Relaxed structures from a DFT study of these cases:
- an O vacancy with added H near the interface of amorphous HfO2 on amorphous SiO2
- an O vacancy near the interface of amorphous HfO2 on amorphous SiO2

They can include metastable forms and reference structures, such as a clean host or a free molecule. Learned potentials proposed many of the starting structures, and made any amorphous part.

A periodic cell (HHf40O149Si35, charge +3), relaxed in HSE06:
225
Lattice="11 0 0 0 11 0 0 0 24.3671" pbc="T T T"
O 7.048 3.69 0.084
Hf 8.101 7.359 0.097
Si 8.026 2.386 0.193
Hf 3.316 10.754 0.227
O 0.823 8.678 0.424
O 1.254 3.286 0.541
O 7.075 1.246 0.924
Hf 4.404 7.617 0.896
O 9.353 2.836 1.058
Hf 10.675 4.655 1.114
O 6.326 8.01 1.249
Hf 10.844 10.284 1.208
O 1.626 0.255 1.276
O 8.798 5.79 1.367
O 9.093 8.718 1.372
Hf 7.327 10.073 1.466
O 4.012 0.863 1.849
O 9.143 0.162 1.936
O 3.397 9.236 1.894
Hf 2.287 2.13 2.035
O 0.692 5.932 2.288
O 4.251 3.343 2.449
O 3.505 6.69 2.456
Hf 5.724 1.93 2.618
O 7.45 2.982 2.921
O 0.285 9.113 2.909
O 5.874 10.781 2.878
O 0.31 1.652 2.957
Hf 9.341 1.905 3.047
Hf 7.938 4.941 3.045
O 9.882 4.17 3.197
Hf 1.739 7.662 3.184
O 7.663 9.22 3.307
O 1.777 3.624 3.388
Hf 9.432 8.312 3.396
O 5.993 5.476 3.507
Hf 3.742 10.469 3.477
Hf 3.984 5.011 3.603
O 2.638 1.069 3.916
O 8.358 6.676 4.136
O 8.274 0.621 4.331
Hf 0.454 5.055 4.29
O 10.994 7.15 4.441
O 2.777 8.795 4.492
O 5.475 1.673 4.582
O 2.269 6.029 4.606
Hf 6.717 10.189 4.793
Hf 1.185 2.058 4.929
O 10.052 2.357 5.146
O 4.723 10.206 5.177
O 3.958 3.922 5.336
O 7.655 4.447 5.311
O 9.405 9.074 5.32
Hf 6.631 6.313 5.403
O 6.21 8.259 5.369
O 0.358 0.221 5.595
O 4.586 6.327 5.586
O 1.321 3.924 5.813
Hf 9.291 0.393 6.035
O 10.214 5.322 5.968
Hf 4.191 8.388 6.085
Hf 4.519 2.184 6.232
Hf 9.923 7.325 6.235
Hf 9.075 3.67 6.425
O 2.504 1.661 6.569
Hf 2.811 5.197 6.576
O 7.407 10.659 6.657
O 8.055 6.721 6.969
O 8.454 1.867 7.126
Hf 0.951 10.076 7.061
O 0.512 8.056 7.249
O 2.891 9.762 7.209
O 4.977 0.58 7.47
O 5.988 2.864 7.532
O 3.214 7.044 7.51
O 9.95 10.33 7.707
O 5.129 8.769 7.876
O 3.449 3.724 7.951
Hf 6.872 0.966 8.137
O 0.084 2.984 8.067
O 1.242 5.537 8.053
O 8.898 4.297 8.341
O 5.696 5.708 8.29
Hf 1.891 2.243 8.422
O 1.097 0.321 8.648
Hf 7.759 5.948 8.845
Hf 4.025 10.386 8.823
Hf 1.726 7.353 8.954
Hf 5.197 3.878 9.143
Hf 10.827 4.62 9.219
Hf 4.836 7.366 9.242
O 3.43 1.339 9.469
O 9.629 6.439 9.488
O 6.167 10.451 9.527
O 8.469 1.016 9.626
O 3.196 8.638 9.629
O 6.95 7.607 9.675
Hf 10.262 10.669 9.661
O 0.397 8.819 9.81
O 6.025 2.13 10.04
O 3.408 6.095 9.99
O 6.998 4.485 10.119
O 1.419 3.535 10.289
Hf 8.036 2.775 10.568
O 0.892 6.191 10.586
Hf 7.048 9.269 10.738
O 9.059 9.286 10.692
O 9.841 3.648 10.871
O 4.07 3.725 10.922
Hf 10.32 7.606 11.032
O 10.821 0.872 11.074
O 4.002 10.617 11.197
Hf 4.24 1.716 11.305
O 5.227 8.303 11.252
Hf 2.547 5.052 11.411
Hf 0.307 2.574 11.814
Si 4.267 9.316 12.084
O 2.417 1.942 12.284
O 8.703 6.926 12.264
H 8.54 10.724 12.321
O 7.575 10.7 12.375
O 7.969 2.27 12.467
O 0.339 7.827 12.726
O 5.506 1.43 12.81
O 3.013 8.683 12.911
O 0.853 4.341 12.983
O 3.394 5.827 13.043
Si 7.029 1.141 13.124
O 5.264 9.741 13.336
O 0.331 1.757 13.668
Si 1.888 1.451 13.761
Si 8.804 6.6 13.795
O 2.249 10.905 13.971
O 9.505 4.931 14.192
O 5.238 7.344 14.333
Si 0.276 7.619 14.301
Si 2.487 9.388 14.257
Si 0.245 4.703 14.435
Si 4.254 6.005 14.372
O 5.056 4.612 14.628
O 7.337 0.898 14.674
O 7.536 6.12 14.675
O 9.678 7.653 14.661
Si 5.386 8.89 14.698
O 2.741 2.275 14.83
O 0.76 6.171 14.816
O 1.25 8.711 14.997
Si 8.234 4.858 15.433
O 3.805 9.319 15.428
O 6.687 9.444 15.467
O 0.366 3.744 15.704
O 7.144 3.745 15.808
O 3.445 6.284 15.763
Si 7.491 10.858 15.881
Si 5.51 3.89 16.009
Si 3.266 2.009 16.325
O 4.82 2.455 16.305
O 9.046 10.818 16.324
O 3.002 0.449 16.691
O 9.174 5.188 16.653
O 0.144 1.369 16.832
Si 3.419 9.956 17.033
Si 0.691 2.891 17.058
O 6.736 0.387 17.189
O 5.04 4.829 17.248
Si 4.162 6.198 17.22
O 2.301 2.878 17.281
O 5.232 7.413 17.405
Si 9.868 0.611 17.503
O 2.419 8.954 17.751
O 4.722 9.964 17.871
O 7.512 6.514 18.09
Si 8.854 5.677 18.167
O 9.044 1.798 18.274
Si 6.16 10.431 18.341
O 0.013 3.477 18.401
O 3.058 6.431 18.366
Si 6.399 7.546 18.546
O 6.994 9.055 18.511
O 10.069 6.606 18.595
O 10.272 10.541 18.633
O 8.614 4.339 19.014
Si 2.577 7.863 18.988
Si 9.608 3.072 19.124
O 1.148 7.719 19.625
O 5.967 0.242 19.678
Si 10.65 7.276 19.933
O 5.873 7.141 20.011
O 3.613 8.381 20.126
Si 9.876 10.213 20.177
O 9.841 8.613 20.344
O 8.417 10.783 20.551
O 9.719 2.798 20.72
Si 7.033 0.557 20.831
O 7.226 2.142 20.848
O 10.55 6.158 21.093
Si 4.708 7.592 21.05
O 10.986 10.924 21.111
Si 8.406 2.866 21.679
O 3.957 6.316 21.683
O 7.902 4.346 22.057
O 5.418 8.571 22.149
O 6.343 0.066 22.187
O 1.121 7.527 22.501
Si 0.511 0.357 22.567
O 1.073 1.889 22.554
O 5.261 4.261 22.623
Si 10.764 6.588 22.643
O 2.669 4.125 22.771
Si 3.935 5.17 22.851
O 1.805 10.3 22.901
Si 6.138 9.729 23.032
O 8.576 2.039 23.069
O 9.515 7.441 23.139
Si 6.733 4.645 23.151
Si 1.671 8.679 23.448
Si 2.029 2.822 23.491
O 6.806 6.181 23.552
O 10.497 0.032 23.746
O 10.924 5.361 23.68
O 3.242 8.624 23.831
O 7.526 9.317 23.76
O 3.123 1.798 24.126
O 4.004 5.953 24.255
O 5.274 10.169 24.348

A periodic cell (HHf40O149Si35, charge +1), relaxed in HSE06:
225
Lattice="11 0 0 0 11 0 0 0 24.3671" pbc="T T T"
O 7.026 3.724 0.07
Hf 8.058 7.373 0.149
Si 7.985 2.412 0.192
Hf 3.314 10.789 0.23
O 0.783 8.76 0.494
O 1.219 3.298 0.557
O 7.025 1.29 0.932
Hf 4.352 7.641 0.91
O 9.304 2.847 1.073
Hf 10.62 4.654 1.145
O 6.27 8.019 1.24
O 1.639 0.286 1.267
Hf 10.824 10.394 1.318
O 9.05 8.751 1.388
O 8.749 5.857 1.49
Hf 7.277 10.103 1.481
O 3.997 0.911 1.867
O 3.416 9.292 1.891
O 9.042 0.176 1.952
Hf 2.242 2.131 2.06
O 0.68 5.902 2.284
O 4.197 3.405 2.523
O 3.477 6.729 2.481
Hf 5.67 1.978 2.691
O 0.203 1.496 2.909
O 5.847 10.811 2.922
O 7.395 3.037 2.97
O 0.229 9.142 2.952
Hf 9.266 1.91 3.078
O 9.847 4.154 3.219
Hf 7.926 4.986 3.207
Hf 1.672 7.664 3.217
O 7.574 9.169 3.296
O 1.587 3.518 3.408
Hf 9.368 8.308 3.394
Hf 3.735 10.485 3.499
O 6.004 5.524 3.641
Hf 4.025 5.102 3.682
O 2.566 1.043 3.91
O 8.201 0.617 4.338
Hf 0.423 5.029 4.31
O 8.371 6.697 4.319
O 10.953 7.14 4.396
O 2.747 8.799 4.488
O 5.364 1.704 4.624
O 2.226 6.015 4.602
Hf 6.691 10.124 4.833
Hf 1.137 2.019 4.962
O 10.017 2.341 5.156
O 4.704 10.172 5.201
O 3.894 3.92 5.34
O 9.323 9.112 5.289
O 7.681 4.45 5.415
O 6.182 8.198 5.445
O 0.305 0.191 5.608
O 4.515 6.312 5.59
Hf 6.582 6.257 5.661
O 1.28 3.907 5.822
Hf 9.227 0.379 6.045
O 10.21 5.33 5.994
Hf 4.144 8.37 6.124
Hf 9.85 7.324 6.194
Hf 4.459 2.221 6.324
Hf 9.125 3.65 6.536
O 2.441 1.658 6.595
Hf 2.756 5.173 6.604
O 7.34 10.678 6.671
O 8.408 1.866 7.136
O 8.092 6.777 7.066
Hf 0.869 10.084 7.115
O 0.463 8.049 7.166
O 2.807 9.695 7.326
O 4.91 0.574 7.501
O 3.172 7.024 7.486
O 5.925 2.9 7.585
O 9.874 10.324 7.703
O 5.102 8.744 7.884
O 0.046 3.038 8.04
O 3.423 3.696 7.951
O 1.242 5.539 8.07
O 5.826 5.751 8.108
Hf 6.797 1.01 8.18
O 8.869 4.281 8.433
Hf 1.85 2.235 8.484
O 0.972 0.405 8.618
Hf 1.681 7.433 8.845
Hf 7.803 5.991 8.943
Hf 4.036 10.341 8.893
Hf 5.134 3.999 9.239
Hf 10.836 4.623 9.27
Hf 4.921 7.349 9.306
O 3.354 1.264 9.488
O 9.742 6.442 9.469
O 6.132 10.464 9.517
O 8.441 1.074 9.63
O 6.953 7.592 9.749
O 3.237 8.49 9.692
O 0.434 8.912 9.674
Hf 10.178 10.771 9.668
O 5.981 2.18 10.039
O 3.816 5.787 9.96
O 6.926 4.568 10.182
O 1.397 3.543 10.31
Hf 7.984 2.82 10.611
O 1.088 6.292 10.557
O 9.097 9.3 10.591
Hf 7.099 9.376 10.824
O 9.827 3.657 10.906
O 10.898 0.915 11.047
O 4.01 3.623 11.007
Hf 10.385 7.691 10.999
O 3.965 10.557 11.21
O 5.271 8.328 11.322
Hf 4.213 1.653 11.354
Hf 2.594 5.048 11.429
Hf 0.279 2.588 11.898
O 8.829 7.001 12.115
Si 4.264 9.292 12.149
O 2.386 1.829 12.316
O 7.289 10.687 12.255
O 7.894 2.233 12.443
O 0.349 7.966 12.691
O 5.438 1.5 12.873
O 2.99 8.635 12.934
O 0.983 4.31 13.004
O 3.427 5.857 13.038
Si 6.97 1.043 13.062
H 7.293 8.333 13.466
O 5.131 9.777 13.459
Si 8.333 7.311 13.61
O 0.333 1.768 13.742
Si 1.876 1.381 13.809
O 2.141 10.818 14.058
Si 0.088 7.648 14.235
O 9.601 4.171 14.272
Si 2.411 9.289 14.287
Si 0.199 4.567 14.435
Si 4.254 5.992 14.393
O 7.738 5.998 14.351
O 5.24 7.324 14.419
O 9.522 7.963 14.538
O 7.311 0.833 14.631
O 5.06 4.609 14.621
O 0.384 6.145 14.691
Si 5.348 8.881 14.766
O 2.783 2.19 14.852
O 1.195 8.572 15.021
Si 8.399 4.785 15.194
O 3.734 9.232 15.487
O 6.615 9.453 15.576
O 0.678 3.838 15.793
O 7.205 3.813 15.754
O 3.417 6.239 15.779
Si 7.474 10.872 15.882
Si 5.595 3.901 15.982
Si 3.354 1.98 16.337
O 4.896 2.46 16.285
O 9.034 10.853 16.343
O 9.178 5.359 16.482
O 3.074 0.424 16.713
O 0.181 1.404 16.827
Si 0.815 2.897 17.092
Si 3.409 9.916 17.051
O 6.73 0.405 17.209
O 5.075 4.821 17.234
Si 4.167 6.166 17.223
O 2.417 2.797 17.367
O 5.223 7.395 17.424
Si 9.894 0.651 17.484
O 2.386 8.954 17.801
O 4.716 9.91 17.893
Si 8.884 5.727 18.013
O 7.531 6.55 18.097
O 9.075 1.831 18.265
Si 6.146 10.427 18.334
O 0.102 3.461 18.438
O 3.068 6.412 18.38
O 6.988 9.06 18.539
O 10.091 6.626 18.555
Si 6.399 7.547 18.552
O 10.309 10.592 18.635
O 8.674 4.375 18.858
Si 2.572 7.839 19.004
Si 9.647 3.118 19.083
O 5.934 0.242 19.675
O 1.162 7.664 19.679
Si 10.634 7.274 19.916
O 5.871 7.143 20.025
O 3.607 8.38 20.135
Si 9.873 10.238 20.159
O 9.854 8.636 20.31
O 8.399 10.793 20.508
O 9.68 2.876 20.694
Si 7.019 0.562 20.807
O 7.205 2.148 20.833
O 10.497 6.19 21.109
Si 4.703 7.598 21.055
O 10.925 10.947 21.162
Si 8.371 2.901 21.656
O 3.937 6.331 21.694
O 7.837 4.373 22.022
O 6.354 0.068 22.175
O 5.396 8.583 22.162
Si 0.461 0.382 22.614
O 1.032 1.913 22.574
O 5.217 4.278 22.641
O 1.054 7.547 22.581
Si 10.692 6.611 22.665
O 2.621 4.153 22.782
Si 3.894 5.191 22.865
O 1.757 10.325 22.925
Si 6.129 9.743 23.032
O 8.548 2.088 23.059
Si 6.697 4.671 23.145
O 9.445 7.466 23.157
Si 1.995 2.843 23.507
Si 1.609 8.719 23.506
O 6.781 6.201 23.556
O 10.822 5.374 23.703
O 10.472 0.086 23.82
O 3.193 8.653 23.849
O 7.5 9.33 23.781
O 3.109 1.829 24.114
O 3.954 5.973 24.268
O 5.263 10.211 24.337

A periodic cell (HHf40O149Si35, net moment 1 μB), relaxed in HSE06:
225
Lattice="11 0 0 0 11 0 0 0 24.3671" pbc="T T T"
O 7.037 3.626 0.097
Hf 8.003 7.358 0.147
Si 8.05 2.348 0.188
Hf 3.256 10.74 0.3
O 0.825 8.605 0.502
O 1.141 3.291 0.564
O 7.119 1.191 0.921
Hf 4.321 7.575 0.944
O 9.346 2.808 1.083
Hf 10.589 4.683 1.13
Hf 10.812 10.2 1.238
O 6.232 8.055 1.252
O 1.513 0.263 1.371
O 8.701 5.758 1.363
O 9.042 8.679 1.442
Hf 7.361 10.09 1.54
O 3.951 0.857 1.911
O 3.439 9.284 1.889
O 9.195 0.166 2.022
Hf 2.264 2.191 2.098
O 0.543 5.992 2.319
O 4.279 3.297 2.416
O 3.394 6.712 2.504
Hf 5.706 1.896 2.665
O 5.854 10.772 2.895
O 7.444 2.919 2.95
O 0.219 9.09 2.996
O 0.345 1.854 3.119
Hf 9.328 1.917 3.135
Hf 7.836 4.912 3.057
O 1.954 3.909 3.191
O 9.822 4.16 3.22
Hf 1.647 7.631 3.304
O 7.648 9.232 3.378
O 5.912 5.436 3.468
Hf 9.383 8.274 3.533
Hf 3.686 10.484 3.536
Hf 3.829 4.94 3.562
O 2.595 1.116 3.985
O 8.254 6.64 4.096
Hf 0.39 5.022 4.308
O 8.263 0.595 4.39
O 10.905 7.09 4.547
O 2.752 8.819 4.497
O 5.435 1.667 4.617
O 2.183 6.051 4.671
Hf 6.666 10.2 4.854
Hf 1.107 1.921 5.115
O 9.98 2.317 5.241
O 4.675 10.233 5.225
O 3.942 3.925 5.319
O 7.585 4.42 5.293
Hf 6.553 6.302 5.394
O 6.152 8.264 5.377
O 9.326 8.964 5.464
O 4.536 6.34 5.605
O 1.312 3.856 5.701
O 0.317 0.14 5.773
O 10.165 5.249 6.044
Hf 9.23 0.349 6.146
Hf 4.158 8.406 6.162
Hf 4.484 2.215 6.303
Hf 9.885 7.236 6.448
Hf 8.954 3.655 6.492
Hf 2.81 5.205 6.576
O 2.493 1.668 6.672
O 7.333 10.662 6.707
O 7.923 6.648 6.971
O 8.398 1.843 7.189
O 0.573 8.007 7.205
O 2.844 9.791 7.305
Hf 0.876 10.021 7.328
O 4.932 0.608 7.52
O 3.199 7.045 7.49
O 5.973 2.903 7.558
O 9.851 10.338 7.828
O 3.466 3.719 7.948
O 5.111 8.758 7.923
O 0.089 3.004 8.017
O 1.293 5.491 7.987
Hf 6.802 0.997 8.231
O 8.81 4.259 8.428
O 5.679 5.757 8.366
Hf 1.883 2.26 8.555
O 0.997 0.428 8.772
Hf 7.724 6.019 8.93
Hf 1.776 7.332 8.928
Hf 4.036 10.403 8.934
O 9.757 6.589 8.968
Hf 10.817 4.63 9.148
Hf 5.173 3.924 9.21
Hf 4.87 7.426 9.392
O 3.419 1.327 9.56
O 0.46 8.899 9.603
O 6.109 10.478 9.557
O 8.469 1.079 9.662
O 3.2 8.652 9.662
O 6.926 7.628 9.789
Hf 10.156 10.811 9.788
O 6.025 2.179 10.043
O 3.405 6.12 10.015
O 6.943 4.565 10.194
O 1.401 3.543 10.294
O 0.856 6.155 10.456
Hf 8.035 2.875 10.585
O 9.069 9.293 10.649
O 9.859 3.735 10.844
Hf 10.33 7.629 10.79
Hf 7.045 9.404 10.916
O 4.028 3.751 10.954
O 10.85 0.955 11.188
Hf 4.22 1.737 11.45
O 5.179 8.414 11.368
O 3.986 10.668 11.383
Hf 2.531 5.086 11.477
O 8.844 6.591 11.7
Hf 0.268 2.685 11.908
O 7.299 10.81 12.221
Si 4.247 9.377 12.328
O 2.402 2.016 12.387
O 7.972 2.343 12.429
O 0.338 7.781 12.455
H 7.221 8.036 12.803
O 5.515 1.644 12.91
O 0.965 4.428 13.006
O 3.459 5.891 13.034
Si 7.049 1.159 13.067
Si 8.253 7.022 13.136
O 2.934 8.743 13.052
O 5.202 9.779 13.588
O 0.333 2.001 13.802
Si 1.847 1.499 13.861
O 1.95 10.922 13.93
O 7.658 5.785 13.979
Si 10.957 7.625 14
O 9.345 7.786 14.062
O 5.447 7.295 14.256
Si 2.187 9.41 14.344
O 9.638 4.206 14.395
Si 4.365 6.063 14.35
Si 0.221 4.642 14.477
O 7.505 0.922 14.591
O 5.048 4.609 14.613
O 0.354 6.232 14.694
O 0.784 8.764 14.777
Si 5.712 8.828 14.827
O 2.806 2.148 14.957
Si 8.334 4.852 15.122
O 7.275 9.319 15.124
O 3.139 9.347 15.648
O 7.213 3.847 15.742
Si 7.75 10.786 15.691
O 3.592 6.397 15.758
O 0.746 3.982 15.858
Si 5.602 3.907 15.968
O 9.274 10.905 16.244
O 4.978 2.444 16.283
Si 3.429 2.018 16.436
O 8.869 5.746 16.361
O 0.35 1.492 16.809
O 6.811 0.13 16.956
O 3.167 0.554 17.032
Si 0.937 2.997 17.122
Si 3.298 9.967 17.128
O 5.05 4.789 17.229
Si 4.322 6.242 17.201
Si 10.079 0.674 17.42
O 2.534 2.97 17.392
O 5.581 7.24 17.414
O 4.737 9.722 17.763
Si 8.951 5.767 17.965
O 2.313 9.172 18.128
O 9.2 1.782 18.233
Si 6.154 10.323 18.161
O 3.26 6.63 18.349
O 10.315 6.474 18.443
O 0.208 3.458 18.496
O 8.751 4.292 18.566
O 7.794 6.601 18.642
O 7.02 9.04 18.623
O 10.5 10.598 18.554
Si 6.515 7.51 18.707
Si 9.712 3.103 19.024
Si 2.629 7.922 19.119
O 6.028 0.311 19.411
Si 10.708 7.181 19.838
O 1.271 7.455 19.772
Si 9.974 10.196 20.033
O 5.811 7.127 20.105
O 9.949 8.588 20.118
O 3.596 8.416 20.335
O 8.502 10.781 20.336
Si 7.078 0.482 20.611
O 9.647 2.94 20.646
O 7.227 2.064 20.814
O 10.406 6.173 21.076
O 10.982 10.857 21.123
Si 4.684 7.552 21.174
Si 8.357 2.862 21.629
O 3.915 6.26 21.768
O 6.41 10.859 21.923
O 7.769 4.308 22.027
O 5.428 8.442 22.322
O 0.992 7.535 22.532
Si 0.45 0.286 22.597
O 0.995 1.828 22.608
Si 10.622 6.607 22.625
O 5.179 4.189 22.719
O 2.582 4.08 22.806
Si 3.859 5.111 22.924
O 8.597 2.066 23.04
Si 6.114 9.744 23.012
O 1.755 10.257 22.972
O 9.377 7.466 23.136
Si 6.668 4.589 23.19
Si 1.923 2.792 23.547
Si 1.626 8.629 23.494
O 6.744 6.115 23.625
O 10.79 5.385 23.676
O 10.425 10.928 23.761
O 3.196 8.554 23.864
O 7.46 9.376 23.854
O 3.019 1.806 24.224
O 5.157 10.374 24.154
O 3.916 5.877 24.339

A periodic cell (HHf40O149Si35, charge -1), relaxed in HSE06:
225
Lattice="11 0 0 0 11 0 0 0 24.3671" pbc="T T T"
O 7.003 3.656 0.034
O 3.896 5.838 0.023
Si 8.013 2.374 0.137
Hf 7.953 7.406 0.148
Hf 3.225 10.751 0.285
O 1.079 3.323 0.595
O 0.793 8.614 0.568
O 7.079 1.218 0.849
Hf 4.29 7.577 0.946
O 9.297 2.842 1.047
Hf 10.504 4.714 1.129
O 8.634 5.782 1.316
O 6.194 8.073 1.258
Hf 10.744 10.216 1.291
O 1.469 0.256 1.395
O 8.999 8.713 1.465
Hf 7.37 10.161 1.559
O 3.513 9.336 1.845
O 3.909 0.884 1.894
O 9.13 0.233 2.033
Hf 2.177 2.166 2.1
O 0.508 5.975 2.333
O 4.115 3.336 2.376
O 3.31 6.746 2.48
Hf 5.622 1.963 2.623
O 7.364 2.963 2.877
O 5.889 10.885 2.891
Hf 7.714 4.961 2.999
O 0.145 9.141 3.047
O 0.239 1.833 3.102
Hf 9.271 1.999 3.153
O 9.73 4.22 3.202
Hf 1.567 7.652 3.299
O 1.787 3.772 3.386
O 5.779 5.475 3.395
O 7.67 9.346 3.427
Hf 3.743 4.976 3.532
Hf 3.654 10.52 3.518
Hf 9.353 8.314 3.677
O 2.544 1.139 3.983
O 8.165 6.68 4.005
Hf 0.277 5.107 4.36
O 2.715 8.866 4.416
O 8.285 0.715 4.475
O 5.366 1.81 4.574
O 2.158 6.088 4.641
O 10.917 7.146 4.582
Hf 6.692 10.289 4.89
Hf 1.116 2.158 5.053
O 4.706 10.255 5.136
O 7.439 4.469 5.186
O 9.899 2.562 5.309
O 3.837 4.047 5.305
Hf 6.546 6.391 5.395
O 6.188 8.344 5.378
O 0.213 0.368 5.62
O 9.245 8.883 5.622
O 4.557 6.391 5.708
O 1.207 4.032 5.825
O 10.027 5.362 6.044
Hf 4.158 8.442 6.125
Hf 9.208 0.644 6.271
Hf 4.451 2.389 6.27
Hf 8.755 3.859 6.508
O 2.454 1.823 6.646
Hf 2.738 5.324 6.624
Hf 9.814 7.267 6.746
O 7.366 10.812 6.75
O 7.78 6.548 7.03
O 2.874 9.882 6.958
Hf 0.952 10.192 7.028
O 4.855 0.728 7.341
O 0.54 8.253 7.325
O 8.363 2.049 7.39
O 3.101 7.158 7.518
O 5.91 3.029 7.569
O 5.027 8.879 7.848
O 10.044 10.584 7.846
O 3.422 3.848 7.996
O 1.164 5.641 7.958
Hf 6.638 1.106 8.228
O 0.144 2.936 8.187
O 8.868 4.447 8.437
Hf 1.973 2.36 8.628
O 1.464 0.255 8.668
O 5.598 5.888 8.746
Hf 3.767 10.587 8.698
O 9.676 6.865 8.819
Hf 1.662 7.439 9.018
Hf 10.793 4.648 9.159
Hf 7.719 6.162 9.177
Hf 5.18 4 9.364
Hf 4.806 7.674 9.426
O 5.77 10.681 9.44
O 6.914 7.963 9.582
O 3.102 8.904 9.561
O 8.248 0.704 9.744
O 3.504 1.467 9.669
Hf 10.357 10.616 9.814
O 0.472 8.874 10.044
O 6.063 2.222 10.09
O 7.071 4.461 10.203
O 3.19 6.464 10.19
O 1.451 3.683 10.384
O 0.597 6.156 10.379
Hf 8.1 2.713 10.578
Hf 7.133 9.794 10.57
O 9.113 9.305 10.702
O 10.928 1.078 10.93
O 9.857 3.703 10.85
O 4.056 3.915 11.03
Hf 10.305 7.621 11.204
O 8.51 6.558 11.303
O 5.292 8.646 11.257
Hf 4.283 1.879 11.59
Hf 2.332 5.433 11.664
O 4.131 10.892 11.808
Hf 0.339 2.716 11.904
H 6.201 6.086 12.029
O 7.177 10.793 12.221
O 8.123 2.213 12.428
Si 4.497 9.474 12.421
O 2.423 2.03 12.472
O 1.074 7.023 12.475
Si 7.463 6.605 12.608
O 5.652 1.825 13.031
O 3.172 8.766 13.024
Si 7.103 1.13 13.119
O 0.889 4.395 13.122
O 3.528 5.945 13.169
O 9.954 7.998 13.154
O 5.544 9.463 13.669
O 1.719 10.77 13.741
O 0.32 1.935 13.774
O 7.921 5.558 13.77
Si 0.284 7.397 13.849
Si 1.808 1.356 13.857
Si 6.629 8.311 14.032
Si 2.32 9.382 14.249
Si 4.431 5.999 14.481
O 7.603 0.73 14.601
Si 0.168 4.536 14.602
O 5.675 7.062 14.557
O 9.646 3.961 14.7
O 4.97 4.475 14.676
O 1.108 8.459 14.723
O 0.062 6.135 14.814
O 2.795 1.765 15.053
Si 8.329 4.797 15.126
O 7.665 9.067 15.064
O 3.273 9.599 15.513
Si 8.026 10.565 15.621
O 7.194 3.803 15.736
O 0.895 3.945 15.916
O 3.641 6.349 15.877
Si 5.596 3.78 15.993
O 9.566 10.817 16.103
O 5.027 2.288 16.273
O 8.667 5.856 16.326
Si 3.49 1.844 16.507
O 0.512 1.434 16.82
O 7.247 10.789 17.007
Si 3.487 9.901 17.06
Si 1.063 2.938 17.164
O 3.305 0.472 17.32
O 5.063 4.633 17.282
Si 4.33 6.08 17.32
Si 10.225 0.603 17.358
O 2.659 2.905 17.405
O 5.004 9.598 17.412
O 5.546 7.081 17.664
Si 8.931 5.757 17.914
O 2.554 8.969 17.982
O 9.305 1.71 18.132
Si 6.319 10.135 18.112
O 8.875 4.215 18.343
O 10.287 6.498 18.392
O 0.313 3.366 18.54
O 3.215 6.384 18.455
O 10.599 10.551 18.538
O 7.8 6.423 18.807
Si 9.768 3.04 18.939
Si 6.514 7.326 18.919
O 6.98 8.867 18.867
Si 2.681 7.791 19.082
O 6.071 0.252 19.243
O 1.254 7.525 19.713
Si 10.696 7.197 19.795
Si 9.997 10.198 20.002
O 9.926 8.592 20.101
O 8.534 10.828 20.22
O 5.844 6.918 20.326
O 3.67 8.328 20.267
Si 7.07 0.446 20.487
O 9.57 2.93 20.555
O 7.159 2.025 20.76
O 10.409 6.198 21.047
O 10.953 10.854 21.143
Si 4.654 7.489 21.247
Si 8.288 2.853 21.553
O 3.771 6.279 21.845
O 6.424 10.739 21.762
O 7.691 4.302 21.938
O 5.357 8.422 22.38
Si 0.387 0.285 22.628
O 0.906 1.838 22.644
Si 10.562 6.636 22.608
O 0.921 7.582 22.551
O 5.128 4.22 22.687
O 2.516 4.079 22.832
O 8.56 2.094 22.981
Si 3.794 5.101 22.966
Si 6.067 9.769 22.961
O 1.697 10.265 23.011
Si 6.628 4.62 23.131
O 9.309 7.493 23.104
Si 1.568 8.638 23.541
Si 1.841 2.804 23.576
O 6.726 6.143 23.578
O 10.73 5.416 23.664
O 10.363 10.912 23.788
O 3.141 8.542 23.877
O 7.379 9.433 23.869
O 5.057 10.511 23.971
O 2.935 1.819 24.243
